Computed values

Formula & System & Functional & Remark & Result \\
\hline
surface obtained by adding 7.6 F atoms per nm² to bare Mo(100) & recoil ejection of MoF from the surface, kick along the outward normal to the group MoF as a whole with ligands that it shared with its neighbours, which has 8 Mo-Mo and 1 F-Mo bonds to the surface and whose Mo lies 1.60 Å below the highest atom, 0.79 nm² cell at 0 K & r2SCAN+rVV10 on r2SCAN geometries & the same calculation in r2SCAN missed its lab check on differences between elements' cohesive energies & frozen-atom removal energy (to take neutral MoF far away with every atom frozen) 7.47 eV \\
individual lead adatom on the surface of monolayer 1T-PtS$_{2}$ & - & transition-state theory on r2SCAN+rVV10 & this method missed its lab check on barriers; may depend on the cell and k-mesh & rate per path of hopping in the easiest direction (25 °C) 4.7e+10 s⁻¹ \\